First-principles data

Compound & Symmetry & System & Method & Remark & Result \\
\hline
wurtzite ZnO & P63mc & C on O's site & DD-RSH-CAM & this charge state isn't settled & d_min(C–O), q = +6 1.26 Å; C dopant offset from the lattice site at q = +6 2.13 Å \\
zircon (ZrSiO4) & - & C on the Si site & DFT-r2SCAN & this charge state isn't settled & d_min(C–O), q = -2 1.39 Å; C dopant offset from the lattice site at q = -2 1.24 Å \\
MgZnO2 & Pmc21 & C on Zn's site, an ordered alloy & DFT-r2SCAN & - & d_min(C–O), q = 0 1.30 Å; C dopant offset from the lattice site at q = 0 1.34 Å \\
O2 Zr1 & Pca21 & C on the Zr site & DD-RSH-CAM & this charge state isn't settled & d_min(C–O), q = +4 1.22 Å; C dopant offset from the lattice site at q = +4 1.17 Å \\
monoclinic HfO2 & P21/c & C on O's site, on the 4e site with 3 Hf + 1 O neighbours at a mean 2.19 Å & DFT-r2SCAN & this charge state isn't settled & d_min(C–O), q = +6 1.28 Å; C dopant offset from the lattice site at q = +6 2.42 Å \\